DFT (r2SCAN) run on iron monoboride (FeB) (Cmcm, #63), (100) slab, 7.1-Å-thick slab finished: net magnetic moment μ = 0.97 μB per atom
DFT (r2SCAN) run on Zn5Pd6Fe(100) (C2/m, #12), 13.0-Å-thick slab finished: surface energy per unit area = 1.33 J/m²